Calculated properties

1. NiRuLaAs<sub>2</sub> (P4/nmm), (100) surface plane, d<sub>slab</sub> = 8.5 Å: DFT-r2SCAN work function Φ 3.97 eV
2. Sn<sub>3</sub>InAg (C2/m), (100) surface plane, d<sub>slab</sub> = 9.2 Å: PET-MAD-S 1.6 (machine-learned potential) E<sub>surf</sub> 0.41 J/m²
3. NbSc<sub>3</sub>O (Pm-3m), neutral antisite niobium on the scandium sublattice (Nb<sub>Sc</sub>), pure-element reservoirs, 40-atom supercell: MACE-MPA-0 (machine-learned potential) defect formation enthalpy ΔH<sub>f</sub> 1.07 eV
4. MgCa<sub>5</sub>S<sub>6</sub> (C2/m), (010) surface plane, d<sub>slab</sub> = 5.9 Å: DFT-r2SCAN theoretical minimum direct band gap 1.986 eV
5. CoW (R-3m), (10-10) surface plane, d<sub>slab</sub> = 3.9 Å: DFT-r2SCAN E<sub>surf</sub> 2.91 J/m²
6. Y2PtIn (P4/mmm), (110) surface, 5.0 Å film: optB88-vdW electronic density of states near the Fermi level (within about 0.2 eV) 0.862 states/eV per atom
7. orthorhombic BeSiN2 (Pna21), Se substituting for N (site 2 of 2), 1 in 32: DFT (LDA) (remark: doubtful: it includes the strain energy of another functional's geometry) substitution energy 7.53 eV
8. InAu<sub>5</sub>Mn (P4/mmm), magnesium dopant on an indium site (Mg<sub>In</sub>), 1 in every 4 substituted: r2SCAN+rVV10 electronic density of states near the Fermi level (within about 0.4 eV) 0.372 states/eV per atom, spin polarization near the Fermi level -15.12 %, net spin magnetization integrated over the cell 18.44 Bohr magnetons, largest atomic spin magnetic moment 4.458 Bohr magnetons